Computed values

When the reaction Al-N + H2 → Al-H + H-N of one molecule with one Al-N bond in Al3O3N glass (at one 1.93 Å bond picked for a low product, with the attacked Al bonded to 2 O and 2 N, and the leaving N to 4 Al at angles of 100°, 107° and 107° to the bond, in the product) is calculated with r2SCAN+rVV10 (remark: a learned potential made the glass; other bonds change too), the Bader charge of the attacked Al is 2.42 e, the Bader charge of the leaving N is -1.95 e, the Bader charge of the molecule's attacking H is -0.80 e and the Bader charge of the transferred H is 0.35 e.